At the PBEsol level, a free-standing 2D crystal of ZrHf3Se6S2 (remark: doubtful: it includes the strain energy of another functional's geometry) shows an alloy formation energy referenced to the corresponding Hf3ZrS8 and Hf3ZrSe8 sheets of -1.993 meV/atom.